Simulation summary

Formula & Symmetry & Case & Theory & Remark & Result \\
\hline
(001)-oriented α-CrSr$_{2}$O$_{4}$ surface & No. 139 & 12.6 Å slab & PBEsol & - & density of electronic states g(E) within roughly 0.2 eV on either side of the Fermi level 0.401 states/eV per atom; DOS spin polarization near E$_{F}$ 91.33 %; largest local magnetic moment (spin contribution) 1.494 μ_B \\
HfZnCuLiS$_{4}$ & No. 16 & - & LDA & - & atomic volume 19.2 A^3/atom \\
Mo$_{2}$Ti$_{2}$N$_{3}$ & No. 139 & neutral $\mathrm{V_{N}}$ (next to 4 Mo and 2 Ti), 35-atom cell, μ$_{i}$ = μ$_{i}$(pure element) & MS-PBEl & doubtful: it includes the strain energy of another functional's geometry & defect formation enthalpy ΔH$_{f}$ 1.90 eV \\
CdLiCsO$_{2}$ & No. 12 & neutral $\mathrm{V_{Cd}}$, simulation box of 30 atoms & r²SCAN & - & total magnetization of the cell 2 μ_B; largest local magnetic moment (spin contribution) 0.421 μ_B \\
SnZrS$_{4}$ & No. 26 & - & HISS & - & calculated minimum direct band gap 2.133 eV \\
VMg$_{2}$Br$_{6}$ & No. 12 & 2D sheet, 2-layer stack & r²SCAN+D3(BJ) & - & largest local magnetic moment (spin contribution) 2.664 μ_B \\
Ni8Ge3Si & Imm2 & neutral Ni vacancy (site 1 of 5), 36-atom cell & optB86b-vdW & - & density of electronic states g(E) within roughly 0.4 eV on either side of the Fermi level 0.553 states/eV per atom \\
(100)-oriented ThCsS$_{2}$F surface & No. 11 & 7.9 Å slab & HSE06 & - & calculated minimum direct band gap 4.160 eV \\
TlCr5S8 & C2/m & neutral S vacancy (site 3 of 4), 28-atom cell, from the pure elements & HSE06 & not the ground state; doubtful: it includes the strain energy of another functional's geometry & defect formation enthalpy ΔH$_{f}$ 2.36 eV \\
In$_{2}$Cd$_{2}$Li$_{2}$Te$_{5}$Se & No. 1 & - & MACE-MPA-0 (machine-learned potential) & - & aggregate shear-wave velocity V$_{S}$ 1.586 km/s; Debye temperature derived from elastic moduli 164.1 K \\
In$_{5}$AlCo$_{8}$Mn$_{2}$ & No. 10 & - & PBEsol & - & atomic volume 13.3 A^3/atom \\
Mg3Sc4Cu & P4/mmm & - & MACE-MPA-0 (machine-learned potential) & - & atomic volume 22.0 A^3/atom \\
LaPtInGa2 & P4/nmm & - & HSE06 & - & calculated electronic band gap 0.00 eV \\
Rh$_{4}$NbHf$_{5}$ & No. 123 & - & MACE-MPA-0 (machine-learned potential) & - & elastic stiffness coefficient c$_{44}$ 45.75 GPa; Poisson's ratio from the Hill-averaged bulk and shear moduli 0.376; longitudinal wave velocity of the polycrystalline aggregate 4.153 km/s; aggregate shear-wave velocity V$_{S}$ 1.852 km/s; Debye temperature derived from elastic moduli 237.6 K \\
half-Heusler TiIrAs & F-43m & - & r²SCAN & - & atomic volume 17.1 A^3/atom \\
In$_{3}$Rh$_{3}$Nb$_{3}$Li$_{2}$Na & No. 44 & - & HSE06 & - & heat of formation -0.37 eV atom⁻¹ \\